crystal, symmetry, method, ΔH_f [eV atom⁻¹]
Sn5AuIr4WSc4Li5, "I-4, No. 82", r²SCANh, -0.76